DFT results

gas-phase dissociation SiMe3(OEt) → SiMe3 + OEt; B2GP-PLYP-D3(BJ)//ωB97X-D3(BJ) (remark: not checked against measurements; a structure keeps a stray imaginary mode); bond dissociation energy D_0 5.03 eV
dissociation of TaCl$_4$(NH$_2$) into TaCl$_3$(NH$_2$) and Cl in the gas phase; B2GP-PLYP-D3(BJ)//ωB97X-D3(BJ) (remark: not checked against measurements); bond dissociation energy D_0 4.02 eV